DFT results

Within DFT (r2SCAN), amorphous S-Se-P (25 at.% Se and 15 at.% P, balance S) (remark: a learned potential made the glass) is found to have a low-frequency dielectric constant of 6.53.